Calculated properties

Crystal	Space group	Case	Theory	Result
trigonal Sc3Ti3Fe5Cu3Sn4Sb2	P3m1	-	r²SCAN	D_calc 7.06 g cm⁻³; energy of cohesion 4.33 eV/atom; density of states at the Fermi energy 0.37 per eV per atom
tetragonal NaLaO2	I4_1/amd	temperature: 300	Boltzmann equation in r2SCAN+rVV10	mean phonon thermal conductivity κ_ph at room temperature calculated using r2SCAN with van der Waals corrections 4.94 W/m·K; lowest directional κ_L at room temperature (r2SCAN, phonon BTE) 4.69 W/m·K; κ_L anisotropy (max/min) at room temperature from the r²SCAN phonon BTE 1.08; r2SCAN Boltzmann-equation mean phonon linewidth relative to frequency at room temperature 3.50 %; coherence fraction κ_C/(κ_P + κ_C) at room temperature from r2SCAN BTE calculations 7.00 %